Within PET-MAD-S 1.6 (machine-learned potential), β-Ge3N4 (P63/m) (-2% uniaxial strain along [0001]) is found to have a volume of 12.2 Å³ per atom.